Computed values

formula & symmetry & system & functional & remark & result \\
\hline
first transition state in the aqueous cleavage of the Ge-Si bond of Ge(SiH3)(OH)2-SiH3 (a cluster model of SiGe) by HF with acetic acid & - & 3 further explicit waters, etchant at 1 mol/L, its parts already together, associative path; at this point: Ge-F forms and 2 H transfers & B3LYP-D4/C-PCM & - & r(Ge–Si_leaving) 2.395 Å; imaginary frequency magnitude 81 cm⁻¹; interatomic distance r(Ge-F) for the developing bond 2.628 Å; angle between the incoming and leaving groups at the reaction center 83 ° \\
HfF4 + Al(CH3)3 → Hf(CH3)F3 + Al(CH3)2F (gas-phase ligand exchange) & - & - & ωB97X-D3(BJ) & - & interatomic distance R(Hf-C) of the newly created bond in the first product 2.20 Å; Mayer bond order of the new Hf-C bond in the first product 1.03; charge on Hf in the first product from Hirshfeld population analysis 0.97 e; length of the newly formed Al–F bond in the second product 1.67 Å; Mayer bond order (MBO) of the newly formed Al–F bond in the second product 1.06; Hirshfeld charge at the Al center of the second product 0.65 e \\
O vacancy near the amorphous HfO2/amorphous In3GaZn2O8 interface & - & 5.0 Å into the amorphous In3GaZn2O8 from interface 1, at a site bonded to 3 Ga + 1 Zn, Fermi level at the VBM of amorphous In3GaZn2O8, against O2 molecules & hybrid DFT (HSE06) & one site in one model; not checked against measurements & E^f (q = 0) 3.79 eV \\
monoclinic (P21/c) Hf0.5Zr0.5O2 with Ca on 6.25% of the cation sites and compensating vacancies on 3.12% of the O sites & - & clamped to the polar phase's (001) plane at +2% biaxial strain, in its own lowest orientation, one quasi-random Hf15Zr15Ca2O62 cell & DFT (r2SCAN) & not checked against measurements & shortest cell edge in the pseudocubic setting 5.158 Å; intermediate-length cell edge in the pseudocubic setting 5.166 Å; longest pseudocubic lattice constant 5.378 Å \\
a-In–Ga–Zn–O with cation ratio In:Ga:Zn = 1:4:1 & - & In atom (bonded to 5 O; 2.91 Å from the defect) at an O vacancy (charge +2; the missing O was bonded to 1 In and 2 Ga; nearest metals Ga at 2.1 Å, Ga at 2.3 Å, Ga at 2.5 Å, In at 2.9 Å and Ga at 2.9 Å) & DFT (r2SCAN) & not checked against measurements; a learned potential made the glass; without the cell's charged background, about 0.2 eV higher per unit of positive charge; with the core hole its sign may differ & In 1s binding energy shift in the initial-state approximation, relative to the In mean in the pristine film 0.17 eV; initial-state ΔBE(In 1s) vs. the same atom without the defect -0.05 eV \\
Ni(100) + 8.3 S/nm² (adsorbed on the bare surface) & - & 0.96 nm² cell & r2SCAN+rVV10 & this method missed its lab check on level shifts & work function 5.32 eV; change in work function from the unmodified surface 0.27 eV \\
one chlorine atom introduced into the amorphous Ta36Si14N50 structure & - & in one cell, at the most stable site, with nearby atoms Ta 2.52, Ta 2.54, Ta 2.75, N 2.84, Ta 2.86, N 2.87, N 2.88 Å away & DFT (r2SCAN) & a most stable site has a host atom moved to another place, and a lower one may have been missed; a learned potential made the glass & vibrational frequency ν_min of Cl (lowest of 3 modes, fixed host) 213 cm⁻¹; rigid-host ν_vib(Cl) for the middle of the three modes 244 cm⁻¹; highest of the three Cl vibrational frequencies with host atoms fixed 303 cm⁻¹ \\
one Ge atom adsorbed on Si(111) with each topmost Si atom capped by a single H & - & - & r2SCAN+rVV10 & this method missed its lab check on barriers; it has partly or wholly broken a bond of the surface & adatom migration barrier for hopping in the most favourable direction 1.061 eV \\
gas-phase reaction AlMe2(SMe) → AlMe2 + SMe & - & - & CCSD(T)//PBE0-D3(BJ) & not checked against measurements & bond dissociation energy at 298 K (as an enthalpy) 382.8 kJ mol⁻¹ \\
w-ZnO:Mg with Mg at 25% of cation sites & - & stress-free, one quasi-random Zn36Mg12O48 cell & DFT (r2SCAN) & the same calculation in r2SCAN+rVV10 missed its lab check & high-frequency dielectric constant perpendicular to the c axis 3.77; ε_zz^∞ (z ∥ c) 3.84 \\
bare ruthenium(0001) & - & reaction MoCl5 → MoCl4* + Cl* at a full inhibitor layer of acetylacetone (enol) (bound by Hacac → C5H7O2* + ½ H2; 2.5 per nm²), 1.57 nm² cell & rev-vdW-DF2//r2SCAN+rVV10 & not checked against measurements; the inhibitors move aside, over an unknown barrier & energy of the adsorbed products relative to the separated reactants -3.68 eV \\
Si0.5Ge0.5(100), with OH on each dimer's Si and H on its Ge, on alternate sides of the row & - & reaction O-H* + SiMe3(NMe2) → O-SiMe3* + HNMe2 (SiMe3(NMe2) = (dimethylamino)trimethylsilane), 1.22 nm² cell, gas at 10 Pa & transition-state theory on optB88-vdW//r2SCAN+rVV10 & r2SCAN+rVV10 missed its lab check on sticking probabilities; one random arrangement of the alloy & activation energy of the reaction from the adsorbed state, from the local Arrhenius slope at 250 °C 0.53 eV; log10(k/s⁻¹) from the adsorbed state at 250 °C 6.6; log10(k_rev/s⁻¹) at 250 °C 1.5; lg of the reactive collision probability at the surface at 250 °C -2.8 \\
amorphous Al2O3 between TaN(001) electrodes with 4.8 more O per nm² & - & Ta atom (bonded to 1 O at 2.02 Å and 5 N at 2.14 to 2.34 Å; bonded to the added O; 4.3 Å into the electrode from the electrode's outer plane) at interstitial O (3.3 Å into the electrode from the electrode's outer plane) in a stack & r2SCAN ΔSCF & atoms' shifts narrowly missed their lab check; one small model of the interface; the stack has a lower, rebuilt form; includes a wider rearrangement of the stack & ΔBE (Ta 4f, same atom, with defect minus without) 0.08 eV \\
Cu & Fm-3m & Mg on Cu's site at the 1/2⟨110⟩ edge dislocation, Burgers vector 1/2⟨110⟩, line along ⟨112⟩, glide plane (111), one defect per 8.7 Å of line & RPBE on PBEsol geometries & the same calculation in r2SCAN missed its lab check & dislocation binding energy E_b (E_b > 0 means attraction) 0.28 eV \\
α-cristobalite SiO2(101) with 4.9 Si-H per nm² & - & etch step (*O)3SiH + H2O(g) → (*O)3Si(OH) + H2(g) (H2O replacing H), 1.63 nm² cell & r2SCAN+rVV10 & - & newly formed Si–O bond distance in the product state 1.62 Å \\
α-Al2O3 (0001), clean surface & - & reaction Al* + SiBr4(g) → [1 Si in Al's place, with 1 Br adsorbed]* + AlBr3(g) at a top Al atom (originally bonded to 3 O), 1.37 nm² cell & ωB97M-V//r2SCAN+rVV10 & not checked against measurements & calculated reaction energy of the conversion reaction -1.98 eV \\
gas-phase dissociation InH2(hmds)⁺ → InH(hmds)⁺ + H & - & hmds: bis(trimethylsilyl)amido & ωB97M-V//ωB97X-D3(BJ) & not checked against measurements & dissociation energy at 0 K 1.19 eV \\
free-standing ZrO2 slab (parent phase: polar orthorhombic Pca21, orientation: (001), cation layers: 6) & - & polar axis c, with 4 H2O taken up on each face and 1 × (H⁺ taken off on the positive face and H⁺ added on the negative face) per 27 Å² cell & r2SCAN+rVV10 & the same calculation in HSE06 missed its lab check; some molecules are loosely bound and turn easily; sensitive to the arrangement of H; the k-mesh can miss a band edge & depth of the bulk valence band maximum below the vacuum level of the positive polar face 6.55 eV; ionization energy from the bulk VBM at the negative polar surface 6.78 eV \\
rutile SnO2 & - & Ag incorporated on the Sn sublattice (Ag_Sn), charge +1, atom: Sn with 6 O at 2.05 to 2.08 Å, 3.2 Å from the defect & DFT (r2SCAN) & - & net Bader charge on Sn in the ground state 2.58 e; change in Sn Bader charge relative to the perfect crystal 0.00 e \\
Hf(NEtMe)4 adsorbed on a free sheet of graphene & - & coverage 0.77 per nm², intact & r2SCAN+rVV10 & - & nearest nonbonded approach of adsorbate H to surface C 2.79 Å; largest Δd(Hf-N) on adsorption 0.017 Å \\
pseudomorphic Rh film on the bare ZrN(100) surface & - & 1 monolayer & r2SCAN+rVV10 & - & work function 4.09 eV; nearest-neighbour distance between first-layer atoms and substrate N atoms 2.02 Å; average Bader charge of the first-layer atoms -0.43 e; abs(m_s) per atom in the topmost layer, Hirshfeld partitioning 0.47 μB; d-band center of the top layer relative to the Fermi level -1.58 eV \\
BH3* dissociation to BH2* + H* on F/Mo(110) with 10.7 F atoms/nm² & - & 1.12 nm² cell & optB88-vdW//rev-vdW-DF2 & not checked against measurements; the layer rearranges into a higher form than its reference, and a lower one may exist; the layer has a lower arrangement that the search missed & Δ_rE for separately adsorbed species -0.27 eV \\
β-Si3N4(0001) with 6.0 Si-H and 6.0 NH per nm² & - & recoil ejection of NH from the surface, kick along the outward normal to the group NH as a whole, which has 2 N-Si bonds to the surface and whose N lies 1.22 Å below the highest atom, 1.50 nm² cell at 0 K, one trajectory after a recoil of 11.21 eV & r2SCAN molecular dynamics & - & net restoring force F acting on the recoiling NH at 80.44 fs -0.43 eV/Å; net restoring force F acting on the recoiling NH at 106.24 fs -0.01 eV/Å \\
gaseous SeO⁻ & - & doublet, anion of: selenium monoxide & ωB97X-D3(BJ) & - & Se partial atomic charge (Hirshfeld) -0.50 e; O partial atomic charge (Hirshfeld) -0.50 e; Hirshfeld spin population on the Se atom 0.58; Hirshfeld spin population on the O atom 0.42 \\
Ce-doped monoclinic Hf0.5Zr0.5O2 (P21/c) with 6.25% of cation sites substituted & - & clamped to the polar phase's (001) plane at +2% biaxial strain, in its own lowest orientation, one quasi-random Hf15Zr15Ce2O64 cell & DFT (LDA) & not checked against measurements & direction-averaged clamped-strain static permittivity 19.1; strain-clamped static permittivity along the film normal, with both the long axis and the twofold axis in the plane of the film 21.8; one third of the trace of the optical dielectric tensor 5.26; smallest eigenvalue of the static ε_r tensor at zero strain change 16.3; ε_2^S (static, ε_1^S ≤ ε_2^S ≤ ε_3^S, principal values) 19.4; maximum principal value of the clamped static dielectric tensor (constant strain) 21.8 \\
gas-phase ligand exchange Ni(CH2CHCH2)Cp + AlI3 → NiCpI + Al(CH2CHCH2)I2 & - & - & collision-limit rate theory on PW6B95-D3(BJ)//ωB97X-D3(BJ) & not checked against measurements; no saddle was found, and the real rate may be far lower; needs a change of spin, so may be far slower & log₁₀ k_∞ at 100 °C (upper limit, triplet PES, k_∞ in cm³ molec⁻¹ s⁻¹) -11.8; log₁₀ k_∞ at 200 °C (upper limit, triplet PES, k_∞ in cm³ molec⁻¹ s⁻¹) -11.0; log₁₀ k_∞ at 300 °C (upper limit, triplet PES, k_∞ in cm³ molec⁻¹ s⁻¹) -10.5; log₁₀ k_∞ at 400 °C (upper limit, triplet PES, k_∞ in cm³ molec⁻¹ s⁻¹) -10.2 \\
Al-to-Ir ligand transfer on Al/Ir-terminated IrAl(110) (Al(CH3CH(CH2)CH3)3Cl* + Ir(CO)3* → Al(CH3CH(CH2)CH3)2Cl* + Ir(CH3CH(CH2)CH3)(CO)3*) & - & - & RPBE//rev-vdW-DF2 & this method puts whole depositions too far uphill; a bond is so stretched that an adsorbate may be little more than its pieces; an adsorbate has partly split & Δ_rE for separately adsorbed species -0.70 eV \\
amorphous In-Ga-O with In:Ga = 2:1 & - & O atom (bonded to 4 In at 2.09 to 2.28 Å), defect-free, quenched sample 1 & DFT (r2SCAN) & such values missed their lab check; a learned potential made the glass & ¹⁷O quadrupole coupling C_Q (eQV_zz/h) 1.97 MHz; EFG asymmetry parameter η 0.64 \\
an O vacancy near the interface of Al2O3 on GaN(0001) & - & 4.8 Å into the amorphous Al2O3 from interface 1, the Ga face, (0001), of GaN against Al2O3, total charge 0, reaction: the O vacancy + H2 → 2 H on its cations & r2SCAN+rVV10 + transition-state theory with a kT/h prefactor & one path at one site in one model; not checked against measurements & log10 k_f (k_f in s⁻¹, ZPE-corrected) at 125 °C 1.1; log10 k_f (k_f in s⁻¹, ZPE-corrected) at 400 °C 6.1; log10 k_−1 (k_−1 in s⁻¹, reverse step, ZPE-corrected) at 125 °C -13.0; log10 k_−1 (k_−1 in s⁻¹, reverse step, ZPE-corrected) at 400 °C -2.2 \\
electron-induced dipolar dissociation of gaseous GeF(NH2)3 into GeF(NH2)2⁺ and NH2⁻ & - & - & CCSD(T)//ωB97X-D3(BJ) & not checked against measurements & thermochemical threshold E_th(0 K) 10.21 eV \\
bare amorphous HfO2 surface & - & etch step SOCl2(g) → Cl (on 1 Hf) + SOCl (on 1 Hf and 1 O) (SOCl2 breaking its S-Cl bond), 1.19 nm² cell & rev-vdW-DF2//r2SCAN+rVV10 & not checked against measurements; one patch of a glass that a learned potential made & adsorption energy before reaction (negative if bound) -1.23 eV; reaction energy with the separated reactants as the zero of energy -2.35 eV \\
amorphous In-Ga-O with In:Ga = 1:1 & - & H atom (neighbours Ga at 1.60 Å (which has 3 O), In at 1.97 Å (5 O); nearest O at 2.50 and 2.67 Å) at an O vacancy holding two H (charge 0; as two H on metals; the missing O was bonded to 1 In and 2 Ga; nearest metals Ga at 1.8 Å, In at 2.1 Å, Ga at 2.9 Å, Ga at 3.0 Å and Ga at 3.3 Å) & LAK on r2SCAN geometries & such values missed their lab check, which had only other elements; a learned potential made the glass; includes a lasting rearrangement of the glass & nuclear quadrupole coupling constant C_Q of ²H 0.082 MHz; EFG asymmetry parameter η 0.26 \\